DFT results

formula & symmetry & system & functional & remark & result \\
\hline
C$_2$H$_6$ on the bare (111) surface of bixbyite Y$_2$O$_3$ & - & undissociated, 0.52 molecules/nm² & RPBE-D3//r²SCAN+rVV10 & - & binding energy to the surface (negative if bound) -0.42 eV \\
Sr-doped tetragonal (P42/nmc) HfO$_2$ with Sr on 6.25% of cation sites and compensating vacancies on 3.12% of O sites & - & epitaxially strained to the (111) plane of the polar phase at 0% biaxial strain, in its own lowest-energy orientation, single Hf$_{30}$Sr$_2$O$_{62}$ SQS & LDA & not checked against measurements; the tetragonal cell is distorted, and is tetragonal only on average & mean electronic dielectric constant 5.05 \\
the reaction CHC(O)CF(O)O* → CHC(O)CFO* + O* on Cu(111) & - & - & harmonic transition-state theory on r²SCAN+rVV10//rev-vdW-DF2 & the same calculation in rev-vdW-DF2 missed its lab check on barriers & log10 k$_f$(200 °C) in s⁻¹ 9.3; log10 k$_f$(300 °C) in s⁻¹ 10.0; log10 k$_f$(400 °C) in s⁻¹ 10.5; log10(k$_{rev}$/s⁻¹) at 300 °C, per site at unit coverages 5.2 \\
amorphous oxide of In and Ga in the atomic ratio 1:2 & - & O atom (bonded to 1 In and 2 Ga; to 2 Ga without the defect; 2.44 Å from the defect) at interstitial H (charge -1; as H on metal; nearest metals Ga at 1.8 Å, In at 1.9 Å, In at 2.7 Å, Ga at 2.9 Å and Ga at 3.4 Å) & r2SCAN & not checked against measurements; a learned potential made the glass; usually not the lowest form at this charge; without the cell's charged background, about 0.2 eV higher per unit of positive charge; with the core hole its sign may differ & initial-state O 1s core-level binding energy shift relative to the O average in the defect-free film -0.60 eV; initial-state oxygen 1s core-electron binding energy minus that of the same atom without the defect -0.30 eV \\
Al-substituting Ag at the [001] symmetric tilt Σ5 (310) grain boundary in CsCl-type RuAl & - & most stable site, solute coverage of 1 atom per 0.84 nm² & r2SCAN & - & nearest Al neighbor distance of the Ag solute 2.39 Å; nearest Ru neighbor distance of the Ag solute 2.73 Å; QTAIM charge of the Ag solute -0.52 e; Voronoi atomic volume of segregated Ag 16.2 Å³ \\
the gas-phase dissociation InMe2(SiCl3) → InMe2 + SiCl3 & - & - & r²SCAN-D4//ωB97X-D3(BJ) & not checked against measurements & bond dissociation energy D_0 2.56 eV \\
diamond cubic silicon & Fd$\bar{3}$m & (F$_\text{i}$–C$_\text{Si}$) defect complex, charge 0, spin 1/2, about Cs symmetry, nucleus: Si with 1 F at 1.75 Å and 3 Si at 2.33 Å, 3.54 Å from the atom with the most spin & DD-PBE0 on HSE06 geometries & this charge is never the stable one; probably depends on the cell's size & atomic spin population (Voronoi partitioning) 0.009 electrons \\
Ge-doped ZrO$_2$ in the polar Pca2₁ phase, 12.5% of cation sites, with the dopants aggregated on neighbouring sites & - & mechanically free, Zr$_{28}$Ge$_4$O$_{64}$ cell, monodomain, long axis as 1, polarization as 3, sign of P taken from the fluorite reference & r²SCAN+rVV10 & - & frozen-ion piezoelectric constant e33 0.50 C/m²; piezoelectric tensor component e33, internal-displacement contribution -2.49 C/m²; clamped-ion component C33 of the elastic tensor 439 GPa \\